Computed values

- 4H-carborundum, C on the Si site complexed with a vanadium atom occupying a Si lattice site, 4H polytype, charge 0, spin 1/2, on the quasi-cubic site of Si and the quasi-cubic site of Si, about C1 symmetry, nucleus: C with 4 C at 1.62 to 1.67 Å, part of the defect, 3.07 Å from the atom with the most spin: DD-PBE0 on HSE06 geometries isotropic ¹³C hyperfine coupling a 26.3 MHz, axial ¹³C hyperfine coupling b (A∥ = a + 2b) 1.76 MHz, net spin on the atom (in its Voronoi cell) 0.015 electrons
- carbon (space group #227), In at a substitutional site, charge 0, spin 1/2, about C3v symmetry, nucleus: C with 3 C at 1.49 Å and 1 In at 1.95 Å, with the most spin: DD-PBE0 on HSE06 geometries isotropic ¹³C hyperfine coupling a 53.0 MHz, axial ¹³C hyperfine coupling b (A∥ = a + 2b) 51.1 MHz, net spin on the atom (in its Voronoi cell) 0.413 electrons